First-principles data

crystal & case & method & remark & ⁶⁷Zn NMR quadrupolar coupling parameter C_Q [MHz] \\
\hline
a-GaZnO (Ga:Zn = 1:2) & Zn atom (bonded to 4 O; 3.30 Å from the defect) at an O vacancy holding two H (charge +2; as one H on metal and a hydroxyl; the missing O was bonded to 1 Ga and 3 Zn; nearest metals Zn at 1.7 Å, Zn at 2.0 Å, Zn at 2.9 Å, Ga at 3.0 Å and Zn at 3.1 Å) & LAK on r2SCAN geometries & such values missed their lab check; a learned potential made the glass; includes a lasting rearrangement of the glass & -25.0 \\
a-InZnO (In:Zn = 1:5) & Zn atom (bonded to 5 O at 1.95 to 2.23 Å), non-defective cell, melt-quench realization 4 & LAK on r2SCAN geometries & such values missed their lab check; a learned potential made the glass & 6.3 \\
a-GaZnO (Ga:Zn = 1:5) & Zn atom (bonded to 4 O; 1.99 Å from the defect) at an O vacancy (charge +2; the missing O was bonded to 1 Ga and 3 Zn; nearest metals Zn at 2.0 Å, Zn at 2.4 Å, Zn at 2.6 Å, Ga at 2.6 Å and Zn at 3.0 Å) & LAK on r2SCAN geometries & such values missed their lab check; a learned potential made the glass & -12.7 \\